Computed values

tetragonal Tc$_{2}$WO$_{6}$ (space group P4$_{2}$/mnm), without spin polarization by r2SCAN+U → ρ 8.18 g/cm3, N(E$_{F}$) 0.517 per eV per atom
monoclinic PtBa$_{2}$SiO$_{6}$ (space group P2$_{1}$/c) by r²SCAN → ρ 6.57 g/cm3, decomposition energy ΔE$_{d}$ (compound minus competing phases) 32 meV per atom, cohesive energy 5.61 eV per atom
triclinic Nb$_{2}$FeO$_{7}$ (space group P1) by r2SCAN+U+rVV10 → theoretical direct band gap 0.64 eV
monoclinic ReMgN$_{3}$ (space group P2$_{1}$) by r²SCAN → bulk modulus K 64 GPa
triclinic Cr$_{2}$SrLi$_{2}$Se$_{5}$ (space group P-1) by r²SCAN → enthalpy of formation -1.34 eV per atom
monoclinic FeY$_{2}$C (space group C2/m) by r²SCAN → ρ 4.98 g/cm3, decomposition energy ΔE$_{d}$ (compound minus competing phases) 244 meV per atom, cohesive energy 5.20 eV per atom, N(E$_{F}$) 0.22 per eV per atom
rhombohedral MoIrO$_{6}$ (space group R-3) by r2SCAN+U → volume per atom 12.7 Å³/atom
AgFe2OF5 (space group Pmma) by r2SCAN+U → bulk modulus K 81 GPa
monoclinic CsRbSc$_{6}$In$_{6}$N$_{2}$O$_{4}$F$_{40}$ (space group Pm) by r²SCAN → net magnetic moment μ 0.00 μB per atom
monoclinic Ru$_{2}$Ti (space group Cm) by r²SCAN → ρ 9.78 g/cm3, decomposition energy ΔE$_{d}$ (compound minus competing phases) 31 meV per atom, cohesive energy 6.29 eV per atom, N(E$_{F}$) 0.46 per eV per atom
cubic InTiCo$_{2}$ (space group Fm-3m) by r²SCAN → elastic shear modulus 90 GPa, E 224 GPa
monoclinic FeZn$_{3}$O$_{4}$ (space group Pm) by r2SCAN+U → ρ 5.46 g/cm3, decomposition energy ΔE$_{d}$ (compound minus competing phases) 25 meV per atom
ScVTe2 (space group P-3m1) by r2SCAN+rVV10 → maximum magnetic moment on an individual atom 2.47 μ_B, saturation magnetic polarisation J$_{s}$ 0.30 T, magnitude of the spin polarisation P at the Fermi energy 32 %, E(lowest non-FM order) − E(FM) 19 meV per magnetic atom
CuTaTe3 (space group P2/m) by r²SCAN → enthalpy of formation -0.26 eV per atom
SrSi2-type barium disilicide by r2SCAN+rVV10 → net magnetic moment μ 0.00 μB per atom
orthorhombic GaZnCuS$_{3}$ (space group C222$_{1}$), temperature: 300, carriers: electrons, doping: 19 by r2SCAN's bands with HSE06's correction to the gap (with spin-orbit coupling) → theoretical band gap including spin-orbit coupling 2.37 eV
tetragonal AgSiTe$_{2}$ (space group P4/nmm) by r2SCAN+rVV10 → net magnetic moment μ 0.00 μB per atom
Cs10Rb2TiPb5Sn3S4 (space group P1) by r2SCAN+rVV10 → ρ 4.67 g/cm3, decomposition energy ΔE$_{d}$ (compound minus competing phases) 46 meV per atom, cohesive energy 2.89 eV per atom
hexagonal Mn$_{5}$Ge$_{3}$(10-10) slab (space group P6$_{3}$/mcm) by r²SCAN → γ$_{surf}$ 1.38 J m-2
Cs8TeSe3 (space group Pm) by r²SCAN → enthalpy of formation -1.27 eV per atom
monoclinic germanium dioxide (space group C2/m) by r²SCAN → ρ 4.70 g/cm3, decomposition energy ΔE$_{d}$ (compound minus competing phases) 90 meV per atom, cohesive energy 4.91 eV per atom; vs experiment: GeO2 (amorphous, glass): density 3.65 g/cm³; GeO2 (phase not stated): cohesive energy 4.928 eV per atom (atomization energy per formula unit)
RhZrSbSe5 (space group P-1) by r2SCAN+rVV10 → ρ 5.79 g/cm3, decomposition energy ΔE$_{d}$ (compound minus competing phases) 134 meV per atom, cohesive energy 4.27 eV per atom
LiMgIrH6 (space group P-43m) by r²SCAN → ρ 5.21 g/cm3, decomposition energy ΔE$_{d}$ (compound minus competing phases) -29 meV per atom, cohesive energy 3.19 eV per atom
tetragonal Pd$_{5}$Co$_{4}$ (space group I4/mmm) by r²SCAN → volume per atom 13.3 Å³/atom